Simulation summary

crystal; theory; remark; activation barrier from the adsorbed reactant [eV]
the reaction OH* → H* + O* on Al/Ru-terminated RuAl(110); r2SCAN+rVV10//rev-vdW-DF2; "the same calculation in rev-vdW-DF2 missed its lab check; the slab's lower magnetic state isn't used"; 0.90